First-principles data

r²SCAN gives ordered Zr0.75Ti0.25Zn2 in P3m1, No. 156 a Zr 4d contribution to N(E_F) in states per eV per Zr atom of 0.94, a Ti 3d contribution to N(E_F) in states per eV per Ti atom of 0.90 and a Zn 3d contribution to N(E_F) in states per eV per Zn atom of 0.015.